DFT results

Formula & Space group & Theory & Result \\
\hline
Cu5Ge & C2/m & DFT (r2SCAN) & nearest neighbours (Cu–Cu) 2.51 Å; nearest neighbours (Cu–Ge) 2.52 Å \\
Y-Co-Rh-Zn compound Y2CoRhZn & #44 & DFT (r2SCAN) & nearest neighbours (Co–Rh) 2.44 Å; nearest neighbours (Co–Zn) 2.56 Å; nearest neighbours (Y–Co) 2.83 Å \\
Ba$_{3}$TaAs$_{3}$O & Pnma & r²SCAN+rVV10 & nearest neighbours (Ta–O) 1.86 Å; nearest neighbours (Ta–As) 2.46 Å; nearest neighbours (Ba–O) 2.65 Å \\
Zr3Co2Sn3 & Cmcm & DFT (r2SCAN) & nearest neighbours (Co–Sn) 2.50 Å; nearest neighbours (Zr–Co) 2.74 Å \\
La4Pt2In5 & P2/m & DFT (r2SCAN) & nearest neighbours (Pt–Pt) 2.95 Å; nearest neighbours (La–Pt) 2.97 Å; nearest neighbours (In–In) 3.01 Å; nearest neighbours (Pt–In) 3.02 Å \\
Ti$_{4}$FeCo & P4/mmm & DFT (r2SCAN) & nearest neighbours (Ti–Fe) 2.57 Å; nearest neighbours (Ti–Co) 2.59 Å \\
PdPS & Pca2$_{1}$ & DFT (r2SCAN) & nearest neighbours (P–S) 2.10 Å; nearest neighbours (Pd–P) 2.40 Å \\
Sr$_{2}$VF$_{7}$ & P2$_{1}$/c & r²SCAN+U & nearest neighbours (V–F) 1.97 Å; nearest neighbours (Sr–F) 2.43 Å \\
CoRh$_{6}$Pt$_{2}$ & C2/m & DFT (r2SCAN) & nearest neighbours (Co–Rh) 2.66 Å; nearest neighbours (Rh–Pt) 2.66 Å; nearest neighbours (Rh–Rh) 2.66 Å \\
CmHAt$_{2}$ & P6$_{3}$/mmc & r²SCAN+rVV10 & nearest neighbours (Cm–H) 2.37 Å; nearest neighbours (Cm–At) 3.26 Å \\
MnPd$_{4}$Cu$_{3}$ & P4/mmm & DFT (r2SCAN) & nearest neighbours (Pd–Cu) 2.59 Å; nearest neighbours (Mn–Pd) 2.62 Å \\
Ca$_{3}$PdAg$_{2}$ & P4/mmm & DFT (r2SCAN) & nearest neighbours (Ca–Pd) 3.07 Å; nearest neighbours (Ca–Ag) 3.17 Å \\
PbB$_{2}$S$_{4}$ & P2$_{1}$/c & DFT (r2SCAN) & nearest neighbours (B–S) 1.90 Å; nearest neighbours (Pb–S) 2.84 Å \\
La5Pd & Cmmm & DFT (r2SCAN) & nearest neighbours (La–Pd) 2.96 Å; nearest neighbours (La–La) 3.66 Å \\
Mg2ZrSn & P4/mmm & DFT (r2SCAN) & nearest neighbours (Mg–Mg) 3.07 Å; nearest neighbours (Zr–Sn) 3.07 Å \\
Zr$_{6}$Co$_{5}$Ru & Cmmm & DFT (r2SCAN) & nearest neighbours (Zr–Co) 2.77 Å; nearest neighbours (Zr–Ru) 2.79 Å \\
Tb$_{4}$MgIr & F$\bar{4}$3m & DFT (r2SCAN) & nearest neighbours (Tb–Ir) 2.82 Å; nearest neighbours (Mg–Mg) 3.07 Å; nearest neighbours (Tb–Mg) 3.33 Å \\
KBa$_{3}$NpS$_{6}$ & R$\bar{3}$c & r²SCAN+rVV10 & nearest neighbours (Np–S) 2.62 Å; nearest neighbours (K–S) 3.12 Å; nearest neighbours (Ba–S) 3.24 Å \\
C$_{6}$H$_{2}$O$_{2}$Br$_{4}$ & P2$_{1}$/c & r²SCAN+rVV10 & nearest neighbours (H–O) 0.98 Å; nearest neighbours (C–O) 1.35 Å; nearest neighbours (C–C) 1.39 Å; nearest neighbours (C–Br) 1.88 Å \\
CuNbSe$_{2}$ & P6$_{3}$mc & DFT (r2SCAN) & nearest neighbours (Cu–Se) 2.31 Å; nearest neighbours (Nb–Se) 2.61 Å \\
Ti$_{6}$GaSn$_{2}$ & P$\bar{6}$2m & DFT (r2SCAN) & nearest neighbours (Ti–Ga) 2.54 Å; nearest neighbours (Ti–Sn) 2.79 Å \\
InTe & P6$_{3}$/mmc & r²SCAN+rVV10 & nearest neighbours (In–Te) 3.11 Å \\
C$_{14}$H$_{8}$Cl$_{4}$N$_{2}$OS & P$\bar{1}$ & r²SCAN+rVV10 & nearest neighbours (H–N) 1.02 Å; nearest neighbours (C–H) 1.08 Å; nearest neighbours (C–O) 1.22 Å; nearest neighbours (C–N) 1.34 Å; nearest neighbours (C–C) 1.38 Å; nearest neighbours (C–S) 1.68 Å \\
Sc2Au8Zn & Immm & DFT (r2SCAN) & nearest neighbours (Au–Zn) 2.51 Å; nearest neighbours (Au–Au) 2.82 Å; nearest neighbours (Sc–Au) 2.86 Å \\